Computed values

r2SCAN meta-GGA gives Cl hopping between interstitial positions in palladium silicide (Pd2Si) in P-62m (on the way Cl takes a site of Pd and pushes that atom out) (remark: not checked against measurements; the whole cell distorts at a saddle, so it may depend much on the cell's size; the small cell strains the saddle, raising its energy; the barrier within one plane is at rougher settings; one hop wasn't confirmed by a DFT saddle, so a barrier may be higher; a lower path may have been missed) an E_m in the (001) plane (w/o ZPE) of 2.11 eV and a zero-point-corrected activation energy for migration in the (001) plane of 2.11 eV. r2SCAN on r2SCAN+rVV10 geometries gives a C atom (in C2H5; bonded to 2 H and C, and to Al of the surface) of reacted AlEt3 (split into C4H10Al (on Al and N) and C2H5 (on Al)) on clean AlN(10-10) slab (coverage 1.08 per nm²) (remark: other products may be lower) a Q_Bader of C (ground state) of -0.55 e, a Bader atomic charge q(C) in the core-hole final state, hole charge counted of -1.25 e and a screening electrons gained by the adsorbate with the core hole (Bader count, which overstates charge transfer) of 0.20. DD-PBE0 on HSE06 geometries gives Hf-site Sr neighboring a vacant O site in monoclinic hafnium oxide in P21/c (charge +1, spin 1/2, on the O site with 3 Hf at a mean 2.08 Å, about C1 symmetry, nucleus: Hf with 7 O at 2.06 to 2.24 Å, 3.54 Å from the atom with the most spin) (remark: this charge is never the stable one; the isotropic part lacks core polarization) a Hf-177 isotropic HFCC of -6.38 MHz and a ¹⁷⁷Hf dipolar HFC A_dip (A∥ = A_iso + 2A_dip) of -0.17 MHz. G0W0@ωB97X-D3(BJ)//ωB97X-D3(BJ) gives gaseous GeH3(NMe2) (name: (dimethylamino)germane) a binding energy of the occupied level numbered 1 from the HOMO, degenerate sets counted once of 8.7 eV, a binding energy of the occupied level numbered 2 from the HOMO, degenerate sets counted once of 11.9 eV, a binding energy of the occupied level numbered 3 from the HOMO, degenerate sets counted once of 12.3 eV, a binding energy of the occupied level numbered 4 from the HOMO, degenerate sets counted once of 12.4 eV, a binding energy of the occupied level numbered 5 from the HOMO, degenerate sets counted once of 13.2 eV and a binding energy of the occupied level numbered 6 from the HOMO, degenerate sets counted once of 13.9 eV. RPBE gives a single Na atom adsorbed on Pt(100) (remark: the same calculation in r2SCAN+rVV10 missed its lab check on barriers) a hopping barrier along the easiest diffusion direction of 0.166 eV. r2SCAN meta-GGA predicts that Y-site Si neighboring Y-site Zr in bixbyite yttrium oxide (charge 0, on the Y site with 6 O at 2.25 to 2.33 Å) has a Bader charge of one O atom 4.7 Å from the defect center of -1.46 e, a Bader charge of one Y atom 4.8 Å from the defect center of 2.17 e and a Bader charge of one O atom 4.9 Å from the defect center of -1.45 e. DD-PBE0 on HSE06 geometries gives substitutional S neighboring substitutional S in carbon (C) in Fd-3m (charge -1, spin 1/2, about Cs symmetry) an integrated spin density summed over all C sites of 0.70 electrons and an integrated spin density summed over all S sites of 0.30 electrons. r2SCAN-D4//ωB97X-D3(BJ) predicts that the gas-phase RhCl(PF3)2···Al(C2H5)3 adduct formed prior to ligand exchange to Rh(C2H5)(PF3)2 and Al(C2H5)2Cl (singlet) (remark: not checked against measurements) has an enthalpy relative to the separated reactants at 298 K of -151.1 kJ mol⁻¹. r2SCAN meta-GGA predicts that a periodically ordered alloy containing 1 Cd_Ru per 16 Ru lattice sites in ruthenium (Ru) in P63/mmc (neutral Ru15Cd cell of symmetry P-6m2, in tension along [0001], other stresses relaxed) (remark: run without spin, though a magnetic state lies lower at the highest stress) has a dilatation at 15% applied strain in tension of 8.6 % and a dilatation at 17.5% applied strain in tension of 10.1 %. G0W0@ωB97X-D3(BJ)//ωB97X-D3(BJ) predicts that gaseous Sn(allyl)Me3 (name: (allyl)trimethyltin) (remark: not checked against measurements) has a binding energy of the occupied level numbered 14 from the HOMO, degenerate sets counted once of 22.4 eV and a binding energy of the occupied level numbered 15 from the HOMO, degenerate sets counted once of 24.6 eV. HSE06 hybrid DFT predicts that an In vacancy near the interface of Al2O3 on cation-terminated In0.5Ga0.5As(001) (0.3 Å into the In0.5Ga0.5As from interface 2, the lower cation-terminated (001) face of In0.5Ga0.5As against Al2O3, at a site bonded to 2 As + 3 O) (remark: one site in one model) has a M_tot (spin) for charge state -1 of 0.00 μ_B and a shortest As–As internuclear distance across the vacancy with defect charge q = -1 of 2.48 Å. LAK on r2SCAN geometries gives an O atom (bonded to 4 In; 1.74 Å from the defect) at interstitial H (charge +1; as a hydroxyl; nearest metals In at 2.6 Å, In at 2.6 Å, In at 2.6 Å, In at 2.7 Å and In at 2.8 Å) in a-In2O3 (remark: such values missed their lab check; a learned potential made the glass) an oxygen-17 quadrupolar coupling C_Q of 2.24 MHz. rev-vdW-DF2 predicts that the reaction Ru(acac)2(CO)2* → Ru(acac)(CO)2* + acac* on Al-terminated RuAl(100) precovered with 1.9 CH3CH(CH2)CH3 per nm² (1.61 nm² cell, acac: acetylacetonate) (remark: this method missed its lab check on clean surfaces' barriers; the clean surface was searched harder than the layer) has a difference in gas-referenced transition-state energy between the covered and clean surfaces (covered − clean) of -0.64 eV. PBE0-D3(BJ)/SMD//B3LYP-D4 with no outer waters predicts that the aqueous equilibrium [Ce(H2O)8]³⁺ + P2O7⁴⁻ ⇌ [Ce(P2O7)(H2O)6]⁻ + 2 H2O (ligand, in any protonation state: pyrophosphate) (remark: the same calculation in ωB97M-V/SMD missed its lab check; the method's mean absolute error on like measurements is 10.0 log units) has a binding constant expressed as log10 K at 25 °C of 31.9. LC-ωPBE-D3(BJ)/SMD//B3LYP-D4 with no outer waters and a literature proton hydration energy predicts that the aqueous equilibrium [FeCl2(H2O)4] ⇌ [FeCl2(OH)(H2O)2]⁻ + H2O + H⁺ (remark: the same calculation in ωB97M-V/SMD missed its lab check; the method's mean absolute error on like measurements is 4.1 log units) has an acid ionization constant (pK_a) at 25 °C of 8.1. r2SCAN+rVV10 gives Gd on Mo's site in 2H-MoTe2 in P63/mmc a Bader charge of the Gd atom in charge state 0 of 1.47 e, a Bader charge of the Gd atom in charge state -1 of 1.45 e, a Bader charge of the Gd atom in charge state -2 of 1.42 e and a Bader charge of the Gd atom in charge state -3 of 1.40 e.